Calculated properties

According to binary-encounter-Bethe (BEB) theory on Hartree-Fock orbitals with an ωB97M-V threshold, gaseous OEt (name: ethoxyl radical) (remark: not checked against measurements; a structure keeps a stray imaginary mode) has a total electron-impact ionization cross section at 12 eV of 0.0712 Å², a total electron-impact ionization cross section at 15 eV of 0.373 Å², a total electron-impact ionization cross section at 20 eV of 1.58 Å², a total electron-impact ionization cross section at 30 eV of 3.76 Å², a total electron-impact ionization cross section at 50 eV of 5.83 Å² and a total electron-impact ionization cross section at 70 eV of 6.44 Å².
At the ωB97M-V//r2SCAN+rVV10 level, the reaction O-H* + Hf(NMe2)4 → O-Hf(NMe2)3* + HNMe2 (Hf(NMe2)4 = tetrakis(dimethylamido)hafnium) at a full inhibitor layer of butylphosphonic acid (bound by BuPO3H2 + OH* → PC4H10O3* + H2O; 3.3 per nm²), less one molecule per cell, on a-HfO2 (6.7 OH/nm²) (cell footprint 1.19 nm²) (remark: not checked against measurements; one patch of a glass that a learned potential made) shows a transition-state energy (relative to the separated reactants) of -1.07 eV, an activation barrier (from the adsorbed state) of 0.01 eV and a shift of the transition-state energy by the inhibitor (inhibited less uninhibited surface, each at its best site) of 1.06 eV.
According to LAK on r2SCAN geometries, a Zn atom (neighbours O at 1.89, 1.93, 2.03 and 2.04 Å; nearest metal In at 2.90 Å; 4.15 Å from the defect) at interstitial H (charge 0; as H on metal; nearest metals In at 2.3 Å, In at 2.5 Å, In at 2.6 Å, Ga at 2.7 Å and In at 2.8 Å) in a-InGaZnO4 (low density, 4.75 g/cc) (remark: a learned potential made the glass; the structure isn't a minimum in HSE06; the isotropic part lacks core polarization; this form is never the stable one in HSE06) has an isotropic ⁶⁷Zn hyperfine coupling of 16.6 MHz, a principal ⁶⁷Zn hyperfine value (smallest in size) of 14.6 MHz, a principal ⁶⁷Zn hyperfine value (middle in size) of 15.1 MHz and a principal ⁶⁷Zn hyperfine value (largest in size) of 20.0 MHz.
At the PBEsol level, IrBi2 [No. 14] (structure optimized with r2SCAN, axes chosen so that c > a > b) (remark: without dispersion, so weakly bound layers or chains may lie too far apart) shows a product ρλ of resistivity and mean free path (constant mean free path, from the conductivity's mean over directions) of 90.4 ×10⁻¹⁶ Ω m².